- intermetallic ScCuIn2 (No. 139): r²SCAN electrons per atom (filled shells, Sc 3d) 2.0, band centre from the Fermi level (filled shells, Sc 3d) -1.92 eV, electrons per atom (filled shells, Cu 3d) 9.7, band centre from the Fermi level (filled shells, Cu 3d) -3.39 eV, electrons per atom (filled shells, In 5s) 1.2, band centre from the Fermi level (filled shells, In 5s) -5.86 eV
- francium thallium bromide Fr4TlBr5 (No. 79): r2SCAN+rVV10 electrons per atom (filled shells, Tl 6s) 2.0, band centre from the valence band top (filled shells, Tl 6s) -3.33 eV, electrons per atom (filled shells, Tl 6p) 0.8, electrons per atom (filled shells, Br 4p) 5.7, band centre from the valence band top (filled shells, Br 4p) -0.95 eV